{"formula": "Ga2O3 in the amorphous phase", "case": "Ga atom (with a share of the trapped electrons; neighbours O at 1.97, 1.99, 1.99, 2.11 and 2.24 Å; nearest metal Ga at 2.67 Å; 1.61 Å from the defect) at an O vacancy (charge 0; the missing O was bonded to 3 Ga; nearest metals Ga at 1.5 Å, Ga at 1.6 Å, Ga at 2.2 Å, Ga at 3.4 Å and Ga at 3.5 Å)", "xc": "r2SCAN ΔSCF", "remark": "not checked against measurements; a learned potential made the glass", "Ga 2p core-level binding energy shift relative to the Ga average in the defect-free film [eV]": -0.67}